When W on Hf's site near the interface of amorphous HfO2 on monolayer WS2 (5.7 Å into the amorphous HfO2 from interface 1, at a site bonded to 6 O) is calculated with HSE06+D3(BJ) (remark: one site in one model; this method missed its lab check), the isotropic W-183 hyperfine coupling of the atom with the most spin (charge state +1) is -82.6 MHz.

We ran HSE06+D3(BJ) on interstitially incorporated H close to where an amorphous Al2O3 film meets a single layer of WSe2 (0.4 Å on the monolayer WSe2 side of interface 2, bonded to 1 oxygen at charge +1 but to 2 aluminum at charge -1) (remark: one site in one model; this method missed its lab check) and found that its isotropic W-183 hyperfine coupling of the atom with the most spin (charge state 0) is 30.6 MHz.